Calculated properties

orthorhombic IrIn3 intermetallic in Pnma, r2SCAN structure, axes c < a < b by r2SCAN+SOC + Boltzmann transport with a constant relaxation time (remark: the same calculation in r2SCAN missed its lab check on Hall coefficients for a constant mean free path) => ordinary RH (B ∥ a, B → 0, 295 K) 4.08 ×10⁻¹⁰ m³/C, ordinary low-field Hall coefficient RH for B ∥ b at 295 K (negative for electrons) 3.86 ×10⁻¹⁰ m³/C, ordinary part of the weak-field Hall coefficient at 295 K for H//c (RH < 0 if electron-like) 7.16 ×10⁻¹⁰ m³/C, ordinary RH at 295 K (low-field limit, directional average, negative if electron-like) 5.03 ×10⁻¹⁰ m³/C
methylated amorphous SiO2 with 2.8 × 10¹⁴ Si-CH3/cm² and 1.4 × 10¹⁴ OH/cm² (SiOCH model), reaction Ru(cymene)(chd) → Ru(cymene)* + chd (Ru(cymene)(chd) = (1,3-cyclohexadiene)(p-cymene)ruthenium), 1.45 nm² cell, gas at 10 Pa by transition-state theory on HSE06-D3(BJ)//r2SCAN+rVV10 (remark: r2SCAN+rVV10 missed its lab check on sticking probabilities; a higher saddle may lie on the way; a lower path may exist; an upper limit; one patch of a glass that a learned potential made; the slab may have a lower form; with estimated vibrations) => base-10 logarithm of the per-site net rate in s⁻¹ at 150 °C, assuming no competing reactions -36.8, base-10 logarithm of the per-site net rate in s⁻¹ at 250 °C, assuming no competing reactions -30.4, base-10 logarithm of the per-site net rate in s⁻¹ at 350 °C, assuming no competing reactions -26.0, base-10 logarithm of the per-site net rate in s⁻¹ at 450 °C, assuming no competing reactions -22.8
H interstitial close to the Si(001)/Al2O3 interface, 7.9 Å into the Si from interface 2, the lower (001) face of Si against Al2O3, bonded to 2 Si at charge +1, bonded to 1 Si at charge -1 by HSE06 (remark: one site in one model; a metastable level; this method missed its lab check) => vertical charge transition level above the Si VBM (charge +1 → 0) 0.89 eV, Franck-Condon relaxation energy in charge state 0 after the vertical transition from +1 0.08 eV, vertical charge transition level above the Si VBM (charge 0 → +1) 0.75 eV, Franck-Condon relaxation energy in charge state +1 after the vertical transition from 0 0.07 eV, mass-weighted structural difference between the equilibrium geometries in charge states +1 and 0 1.0 amu^½ Å
cubic BAs, H-for-As substitution (H_As), charge -1, 1 unpaired electron, H relaxed off the site, no free-carrier scattering, 1e20 defects/cm³ by r2SCAN + T-matrix and Boltzmann transport (remark: this method missed its lab check on dopants that give free carriers; leaves out scattering by the defect's spin or reorientation) => average phonon-defect scattering rate at 1.5 THz 1.2 ns⁻¹, average phonon-defect scattering rate at 2 THz 3.9 ns⁻¹, average phonon-defect scattering rate at 3 THz 24 ns⁻¹, average phonon-defect scattering rate at 4 THz 92 ns⁻¹, average phonon-defect scattering rate at 6 THz 88 ns⁻¹, average phonon-defect scattering rate at 8 THz 85 ns⁻¹
rutile TiO2 with 1 Ti replaced by Zr in a supercell of 8 formula units, (110) film at -2% biaxial strain, space group Imm2, the ideal rutile cell's axes a ≤ b, single domain at 0 K and fixed strain by r2SCAN+rVV10 with PBEsol's Born charges and ε∞ (remark: this method missed its lab check; for one orientation of the dopants; undoped rutile TiO2 comes out much too soft) => mean static relative permittivity 111, static relative permittivity along the film normal 146, εa(0) 115, εb(0) 115, static permittivity εc 102
monoclinic HfO2 in P21/c, B on Hf's site, charge 0, spin 1/2, about C1 symmetry, nucleus: Hf with 7 O at 2.02 to 2.35 Å, 2.11 Å from the atom with the most spin by HSE06 => spin-up minus spin-down electron count in the atom's Voronoi cell -0.015 electrons, s-orbital spin population in the atom's PAW sphere -0.001 electrons, d-orbital spin population in the atom's PAW sphere -0.014 electrons
sp²-hybridized amorphous BN, reaction B-N + NH3 → B-NH2 + H-N of one molecule with one B-N bond, at one 1.51 Å bond picked for a low transition state and for a low product, with the attacked B bonded to 3 N, and the leaving N to 3 B at angles of 105° and 135° to the bond by PBE0-D3(BJ) on r2SCAN+rVV10 geometries (remark: barely checked against measurements; the glass is a bond-switching model; probably about 0.2 eV too low, to judge by coupled cluster on molecules; the highest of 2 saddles) => TS energy (relative to the isolated molecule and bare glass) -0.65 eV
diamond cubic Si in Fd-3m, Ge on Si's site next to interstitial C, charge -1, spin 1/2, about Cs symmetry, nucleus: Si with 1 C at 1.76 Å and 2 Si at 2.28 Å, with the most spin by HSE06 (remark: the isotropic part lacks core polarization) => smallest-magnitude principal value of the ²⁹Si hyperfine tensor -82.4 MHz, intermediate-magnitude principal value of the ²⁹Si hyperfine tensor -82.8 MHz, largest-magnitude principal value of the ²⁹Si hyperfine tensor -210 MHz
a free-standing (0001) film of 8 cation layers cut from α (corundum, R-3c) Al2O3, indexed on a 4.8 × 4.8 × 13.0 Å cell, bare by r2SCAN+rVV10 (remark: this method missed its lab check) => surface relaxation of the metal-layer spacing d_1,2 compared with the bulk crystal (first layer outermost, mean of both surfaces) -20.5 %, surface relaxation of the metal-layer spacing d_2,3 compared with the bulk crystal (first layer outermost, mean of both surfaces) 3.2 %, surface relaxation of the metal-layer spacing d_3,4 compared with the bulk crystal (first layer outermost, mean of both surfaces) 0.7 %, surface relaxation of the metal-layer spacing d_4,5 compared with the bulk crystal (first layer outermost, mean of both surfaces) -0.4 %
hydrogenated amorphous silicon nitride (SiN:H) with 20% H (modelled as Si44N62H26), reaction Si-H + H2 → Si-H + H2 of one molecule with one Si-H bond, at one 1.45 Å bond picked as typical, with the attacked Si bonded to 1 H and 3 N, and the leaving H to 1 Si by rev-vdW-DF2 on r2SCAN+rVV10 geometries (remark: not checked against measurements; the glass is a bond-switching model) => energy of the pre-reaction complex relative to the gas-phase molecule and the bare glass 0.56 eV
gas-phase ion-pair formation e⁻ + GaF3(SMe2) → GaF3⁻ + Me2S⁺ + e⁻ by ωB97M-V//ωB97X-D3(BJ) (remark: not checked against measurements) => thermochemical onset at 0 K 8.03 eV
bare TiN(100), reaction [C4H9S]* + Ru(dmbd)(CO)3 → [C4H9S]Ru(dmbd)(CO)2* + CO (Ru(dmbd)(CO)3 = tricarbonyl(2,3-dimethylbutadiene)ruthenium) at a full inhibitor layer of butanethiol (bound by BuSH → C4H9S* + ½ H2; 5.6 per nm²), less one molecule per cell,, 1.78 nm² cell by optB88-vdW//r2SCAN+rVV10 (remark: not checked against measurements; from a constrained structure, not a true saddle; its electronic state is in doubt; the reference layer relaxed to a lower form) => Ea from the adsorbed state 2.78 eV
isolated neutral Be–Co atom pair, lowest electronic state found, relative to the separate atoms by scalar-relativistic Hartree-Fock (remark: not checked against measurements) => interaction energy at a separation of 0.8 Å 48.66 eV, interaction energy at a separation of 0.9 Å 31.15 eV, interaction energy at a separation of 1 Å 20.79 eV, interaction energy at a separation of 1.1 Å 14.47 eV, interaction energy at a separation of 1.2 Å 10.49 eV, interaction energy at a separation of 1.3 Å 7.781 eV
amorphous InGaZnO4 quenched at 270 K/ps, Zn atom (with a share of the trapped electrons; neighbours O at 1.97, 2.26, 2.29 and 2.47 Å; nearest metal In at 2.60 Å; 1.82 Å from the defect) at an O vacancy (charge 0; the missing O was bonded to 2 In, 1 Ga and 1 Zn; nearest metals Zn at 1.8 Å, In at 1.9 Å, In at 2.7 Å, Ga at 3.3 Å and Ga at 3.5 Å) by LAK on r2SCAN geometries (remark: such values missed their lab check; a learned potential made the glass; includes a lasting rearrangement of the glass) => ⁶⁷Zn C_Q -22.1 MHz, asymmetry parameter of the nuclear quadrupole interaction 0.47
Mo(111) surface reaction Cp → cyclo[CCHCHCHCH] + H (all species adsorbed) by harmonic transition-state theory on r2SCAN+rVV10//rev-vdW-DF2 (remark: the same calculation in rev-vdW-DF2 missed its lab check on barriers) => log10 of the forward rate coefficient in s⁻¹ at 200 °C 3.5, log10 of the forward rate coefficient in s⁻¹ at 300 °C 5.1, log10 of the forward rate coefficient in s⁻¹ at 400 °C 6.2, log10 of the backward rate constant in site⁻¹ s⁻¹ at 300 °C and unit coverages 2.7
gas-phase dissociative ionization e⁻ + GaCl2(OMe) → GaCl(OMe) + Cl⁺ + 2 e⁻ by r2SCAN-D4//ωB97X-D3(BJ) (remark: not checked against measurements) => thermochemical onset at 0 K 17.16 eV